Calculated properties

When the recoil ejection of NH from the surface of structurally rearranged amorphous Si3N4 surface bearing NH2 and NH groups (kick along the outward normal to the group NH as a whole, which has 2 N-Si bonds to the surface and whose N lies 2.12 Å below the highest atom, 1.16 nm² cell at 0 K, one trajectory after a recoil of 10.53 eV) is calculated with r²SCAN molecular dynamics (remark: a learned potential made the glass), the largest slab-atom displacement at the moment the ejected NH comes clear is 1.44 Å. We ran r²SCAN molecular dynamics on the recoil ejection of SiHCl from the surface of (100) silicon substrate, originally bare with buckled dimers in a p(2×2) pattern, that has taken up 5.1 × 10¹⁴ HCl/cm² (kick along the outward normal to the group SiHCl as a whole, which has 2 Si-Si bonds to the surface and whose Si lies 1.93 Å below the highest atom, 1.18 nm² cell at 0 K, one trajectory after a recoil of 6.046 eV) and found that its largest slab-atom displacement at the moment the ejected SiHCl comes clear is 0.97 Å. When the recoil ejection of GeCl from the surface of Si0.5Ge0.5(100)-(2×1), with one Cl on each dimer atom (kick along the outward normal to the group GeCl as a whole, which has 2 Ge-Ge and 1 Ge-Si bonds to the surface and whose Ge lies 2.05 Å below the highest atom, 1.22 nm² cell at 0 K, one trajectory after a recoil of 7.011 eV) is calculated with r²SCAN molecular dynamics, the largest slab-atom displacement at the moment the ejected GeCl comes clear is 1.32 Å. When the recoil ejection of SiF2 from the surface of α-quartz SiO2(0001) with 9.7 F per nm² (kick along the outward normal to the group SiF2 as a whole, which has 2 Si-O bonds to the surface and whose Si lies 1.29 Å below the highest atom, 1.44 nm² cell at 0 K, one trajectory after a recoil of 17.83 eV) is calculated with r²SCAN molecular dynamics (remark: may be off, as the trajectory didn't conserve energy well), the largest slab-atom displacement at the moment the ejected SiF2O comes clear is 1.76 Å.